{"compound": "H₂PO₄⁻-induced splitting of the B–O bond in the borosilicate glass model BF₂-OSi(OH)₃ under aqueous conditions", "system": "associative pathway, 3 additional explicit waters, etchant concentration 1 mol/L", "method": "ωB97M-V/SMD//B3LYP-D4", "remark": "this method missed its lab check", "Gibbs energy of the reactant complex relative to the separated reactants (25 °C) [kJ/mol]": -3.6, "Gibbs energy of the intermediate relative to the separated reactants (adduct, 25 °C) [kJ/mol]": -61.6, "Gibbs energy of the product complex relative to the separated reactants (25 °C) [kJ/mol]": -59.5}
{"compound": "amorphous Ga-Zn oxide (Ga:Zn = 2:1)", "system": "O atom (bonded to 2 Ga; to 3 Ga without the defect; 2.61 Å from the defect) at interstitial H (charge +1; as a hydroxyl; nearest metals Ga at 2.4 Å, Ga at 2.4 Å, Ga at 2.6 Å, Ga at 2.9 Å and Ga at 2.9 Å)", "method": "DFT-r2SCAN", "remark": "not checked against measurements; a learned potential made the glass; includes a lasting rearrangement of the glass; without the cell's charged background, about 0.2 eV higher per unit of positive charge; with the core hole its sign may differ", "initial-state O 1s binding-energy shift (relative to its element's mean in the defect-free film) [eV]": -0.75, "initial-state O 1s binding-energy shift (relative to the same atom without the defect) [eV]": -0.96}
{"compound": "the reaction CH3CH2I* → CH3CHI* + H* on Ru(0001) precovered with 2.0 CH2CHCHCH2 per nm²", "system": "1.02 nm² cell", "method": "r2SCAN+rVV10//rev-vdW-DF2", "remark": "not checked against measurements; an adsorbed state may be short-lived", "reaction energy (each species adsorbed separately) [eV]": 1.46}
{"compound": "amorphous CaMgSi2O6", "system": "reaction Si-O + NH3 → Si-NH2 + H-O of one molecule with one Si-O bond, at one 1.6 Å bond picked as typical, with the attacked Si bonded to 4 O, and the leaving O to 1 Si, 1 Mg and 1 Ca at angles of 118° and 144° to the bond", "method": "rev-vdW-DF2 on r2SCAN+rVV10 geometries", "remark": "barely checked against measurements; a learned potential made the glass; other bonds change too; probably about 0.2 eV too low, to judge by coupled cluster on molecules; the search is unsure in glasses with a metal; includes the molecule's move from another atom, where it may react more easily; leaves out any barrier to the bond's final parting", "activation barrier (from the molecule's lowest state beside the bond) [eV]": 1.47}